Simulation summary

L12 TiRh3 by PBE => modulus of rigidity (G) 129 GPa, Young's modulus of elasticity 326 GPa
Br2 Cl2 Cr1 Rb2 (space group Cmce, orthorhombic) by r2SCAN+U => calculated smallest direct band-gap energy Eg,dir 1.45 eV
LiAgIn2S4 (space group Pc) by r2SCAN+rVV10 => formation energy per atom -0.8 eV/atom
CoRuF6 (space group P-1) by r2SCAN+U => average volume per atom 13 Å³/atom